Within HSE06, the (101) surface of SrZnPF (P4/nmm) (ending in Sr over ZnF, from the bulk band edges) is found to have an electron affinity of 1.20 eV.
Se vacancy in BaBiSe2F (P4/nmm) (site 2c at 0.25 0.25 0.8) was studied in r2SCAN+rVV10 with HSE06 band edges (remark: further charges may be stable; By its imaginary polar vibration the perfect crystal would distort at 0 K, and these numbers are for the undistorted form), where its transition level above valence band (+2/+1) equals 1.04 eV, its transition level below conduction band (+2/+1) equals 0.00 eV, its transition level above valence band (+1/0) equals 1.04 eV and its transition level below conduction band (+1/0) equals 0.00 eV.
Y(Ba) in Ba2Ge (Pnma) (growth environment most conducive to this defect, lattice site 4c (0.15, 0.25, 0.58)) was studied in r2SCAN with HSE06 band edges (remark: further charges may be stable), where its formation energy with Fermi level in mid gap equals 0.00 eV.
V(O) in c-indium(III) oxide was studied in r2SCAN with HSE06 band edges (remark: further charges may be stable), where its emission width at 300 K (hole capture at charge +1) equals 0.44 eV.
Within HSE06, a (10-1) slab of CaAsO3 (P-1) (As-terminated, with O beneath, from the bulk band edges) is found to have an ionization energy of 6.51 eV.
A (111) slab of CaAu3Ga (Pa-3) (terminated by 3 Au, with 3 Ca beneath) was studied in r2SCAN, where its surface energy equals 0.94 J/m2.
Within r2SCAN, a (100) slab of YBiF6 (Fm-3m) (F-terminated, with YBiF4 beneath, from the bulk band edges) is found to have an ionization energy of 8.83 eV.
Within r2SCAN+U, a (001) slab of CoGeO3 (cobalt metagermanate) (C2/c) (O-terminated, with O, O and Ge beneath) is found to have a surface energy of 1.31 J/m2.
The (101) surface of α-MgH2 (P42/mnm) (ending in H over Mg) was studied in r2SCAN, where its outer atoms move out from slab middle (H) equals 0.02 Å.
Within r2SCAN+rVV10, a (10-1) slab of RbVP2S7 (C2) (S-terminated, with P, S, S and RbVS beneath) is found to have a surface energy of 0.33 J/m2.
Within DD-RSH-CAM, Ta(Li) in LiTaO3 (lithium tantalate) (Pnma) is found to have a transition level above valence band (+4/+3) of 3.87 eV, a transition level below conduction band (+4/+3) of 1.56 eV, a transition level above valence band (+3/+2) of 4.57 eV and a transition level below conduction band (+3/+2) of 0.86 eV.
Within r2SCAN+rVV10, the (100) surface of KBiP2S7 (P21/c) (ending in KS2 over S, from the bulk band edges) is found to have an ionization energy of 5.75 eV.
Within HSE06, a vanadium-on-niobium substitution in InNbO4 (indium niobate) (P2/c) is found to have a transition level above valence band (-1/-2) of 3.72 eV and a transition level below conduction band (-1/-2) of 1.15 eV.
A (100) slab of Cs3PuO4(OH)2·3H2O (C2/c) (terminated by half a layer of CsO, with H beneath, from the bulk band edges) was studied in HSE06, where its electron affinity equals 2.26 eV.
Within r2SCAN, a (011) slab of ZnMnCrS4 (Imma) (terminated by half a layer of Cr, with Zn beneath) is found to have a surface energy of 0.87 J/m2.
Within r2SCAN with HSE06 band edges, Sm(Ca) in Ca4Nb2O9 (P2_1/c) (site multiplicity 4, Wyckoff letter e, coordinates 0.29 0.5 0.77) (remark: further charges may be stable; 4f levels left out) is found to have a transition level above valence band (+1/0) of 4.35 eV and a transition level below conduction band (+1/0) of 0.60 eV.
A (101) slab of Er5Au2Sb (I4/mcm) (terminated by half a layer of Er, with Er and Au beneath) was studied in r2SCAN, where its outer atoms move out from slab middle (Er) equals -0.21 Å.
Br on Se's site in MgBeSe2 (I-42d) (in the growth that favours it most) was studied in r2SCAN with HSE06 band edges (remark: further charges may be stable), where its formation energy with Fermi level at valence band top (charge +1) equals -1.17 eV and its formation energy with Fermi level at valence band top (charge -1) equals 5.76 eV.
Si(Ga) in ZnGa2Se4 (zinc gallium selenide) (P-42m) (in the growth limit that most favours this defect) was studied in r2SCAN with HSE06 band edges, where its formation energy with Fermi level in mid gap equals 0.30 eV.
Al on Sn's site in MgSn(BO3)2 (R-3) was studied in HSE06 (remark: further charges may be stable), where its transition level above valence band (0/-1) equals 1.00 eV and its transition level below conduction band (0/-1) equals 4.84 eV.
N(i) migration in hexagonal lanthana (triply positive) was studied in HSE06 (remark: this method missed its lab check), where its migration barrier (within the (0 0 1) plane) equals 0.42 eV.
Zn(In) in In(SeO3)(OH) (P-1) (Wyckoff 2i, at 0.31 0.69 0.49 in direct coordinates) was studied in r2SCAN with HSE06 band edges (remark: further charges may be stable), where its unpaired electrons (charge +2) equals 1, its unpaired electrons (charge 0) equals 1 and its unpaired electrons (charge -1) equals 0.00.
A random alloy of Bi0.208Sb1.792S3 (Pnma) was studied in r2SCAN+rVV10, where its mean nearest neighbour distances (Bi–S) equals 2.73 Å and its mean nearest neighbour distances (Sb–S) equals 2.64 Å.
A dilute Sr solute in Cu3Al (Pmmn) was studied in r2SCAN (remark: it replaces Al), where its heat of solution at saturation equals 3.21 eV and its change of volume equals 19.5 Å³ per solute atom.